Calculated properties

| Compound | Symmetry | System | experimental value | Theory | E_form [eV per atom] |
|---|---|---|---|---|---|
| BaHfF6 | P-31c | - | - | HSE06 | -4.03 |
| half-Heusler ErPdBi | - | - | - | PBE | -0.93 |
| K2CoSe2 | Ibam | - | - | r2SCAN | -1.01 |
| Ta4PtSi | P4/mcc | - | - | PBE | -0.47 |
| Ag3NiTeF3 | P6322 | - | - | PBE | -0.86 |
| Sn2Ta2O3F8 | P-1 | - | - | r2SCAN+rVV10 | -2.98 |
| Rb2NiBr6 | Fm-3m | - | - | r2SCAN+rVV10 | -1.06 |
| K2TaO3F | I4mm | - | - | r2SCAN | -2.92 |
| MoB2 | P63/mmc | spin-restricted | MoB2 (hexagonal, P6/mmm): formation enthalpy = -96.2 kJ/mol (298 K) | r2SCAN | -0.34 |
| LiFeSe4O10 | Pnc2 | - | - | r2SCAN+U | -1.16 |
| CaCd4Mn2O8 | Immm | - | - | r2SCAN | -1.75 |
| MnCu3Ge | P4/nmm | - | - | PBE | 0.09 |
| NaCu2AlP2 | Ibam | - | - | vdW-DF3-opt2 | -0.24 |
| Rb3BO3 | P21/m | no spin | - | PBE | -1.82 |
| SbAs3Se6 | Pm | - | - | r2SCAN+rVV10 | -0.14 |
| TlNb6S8 | P-6 | - | - | r2SCAN | -1.24 |
| Cs2MgHgF6 | Fm-3m | - | - | PBE0 | -2.71 |
| BaZnSb2 | I4/mmm | - | - | r2SCAN | -0.74 |
| I | I4/mmm | - | - | r2SCAN+D3 | 0.19 |
| WO3 | Pnma | - | WO3 (distorted ReO3 type): formation enthalpy = -200 kcal/mol (298 K) | PBE | -2.17 |
| cubic double perovskite Sr2FeMoO6 | - | - | - | PBE | -2.29 |
| EuRh2Ge2 | I4/mmm | - | - | r2SCAN | -0.90 |
| La2IrSi3 | P6/mmm | - | - | r2SCAN | -0.99 |
| Cs2TlCrSe3 | C2/m | - | - | PBE | -0.76 |
| LuMgPb | P-62m | no spin | - | r2SCAN | -0.34 |
| Na2(NO2)(NO3) | P1 | - | - | PBEsol | -0.97 |
| U9B2N9 | Cmmm | spin-restricted | - | r2SCAN | -1.28 |
| CrOF3 | Cm | - | - | r2SCAN+U | -2.10 |
| Gd2Mg3Au5 | I4/m | - | - | PBE | -0.71 |
| Zr2IrAl3 | R-3m | - | - | r2SCAN | -0.83 |
| HfO2 | P-43m | - | HfO2 (phase not stated): formation enthalpy = -266 kcal/mol (298 K) | HSE06 | -3.58 |
| Lu3SeSF5 | P63mc | - | - | r2SCAN+rVV10 | -3.66 |